AgGaP2Se6 [Pbca, #61] by r2SCAN+rVV10 → Vzz at the Ag nucleus 9.48 ×10²¹ V/m², quadrupole asymmetry parameter for silver 0.27, Vzz at the Ga nucleus -2.66 ×10²¹ V/m², quadrupole asymmetry parameter for gallium 0.74, modulus of the gallium nuclear quadrupole coupling e²Qq/h 11.0 MHz, frequency of the uppermost Ga NQR line 5.97 MHz
La3Rh3Ga8 [C2/m] by r²SCAN → 5d-projected electron count per La site in the occupied bands 2.2, La 5d-band center vs. EF (occupied states) -2.74 eV, 4f-projected electron count per La site in the occupied bands 0.2, La 4f-band center vs. EF (occupied states) -1.62 eV, 4d-projected electron count per Rh site in the occupied bands 8.3, Rh 4d-band center vs. EF (occupied states) -2.40 eV
Nb3Ni4Ge4 [Immm, #71] by r²SCAN → N(EF) 0.83 per eV per atom
GeV2O6 [P-1, #2] by r2SCAN+U → me* 1.40 mₑ
Ba3CeS7 [Imm2, #44] by r2SCAN+rVV10 → effective electron mass in the a direction 13 mₑ
K2CaP2O6 [C2/m, #12] by r2SCAN shifted to the HSE06 gap → static index of refraction (electronic only) 1.64, electronic dielectric constant 2.68, real refractive index (589 nm) 1.65, Δn(λ → ∞) 0.011, Δn(589 nm) 0.010, Abbe number Vd 60
Sr3Y3ScTe8 [R-3m, #166] by r2SCAN+rVV10 → Te 5p-band center vs. EF (occupied states) -3.78 eV
Rb2Cd2PoO6 [C2/m, #12] by r²SCAN → 4p-projected electron count per Rb site in the occupied bands 6.0, Rb 4p-band center vs. VBM (occupied states) -9.66 eV, 4d-projected electron count per Cd site in the occupied bands 10, Cd 4d-band center vs. VBM (occupied states) -6.32 eV, 6p-projected electron count per Po site in the occupied bands 1.4, Po 6p-band center vs. VBM (occupied states) -4.11 eV
La2Ni4Ge3Sb [P4mm, #99] by r²SCAN → ε1 at 633 nm 1.0, imaginary dielectric function ε2(633 nm) 14
CaPd4In2Al [R-3m, #166] by r²SCAN → ε1 at 633 nm -7.8, imaginary dielectric function ε2(633 nm) 8.8
Bi2MgMnS4Br2 [C2/m, #12] by HSE → calculated electronic band gap 2.5 eV
BaPd3Bi [Imma] by r2SCAN+rVV10 → Ba 5d partial density of states at the Fermi level per eV per Ba atom 0.29, Pd 4d partial density of states at the Fermi level per eV per Pd atom 0.36, Bi 6s partial density of states at the Fermi level per eV per Bi atom 0.049, Bi 6p partial density of states at the Fermi level per eV per Bi atom 0.68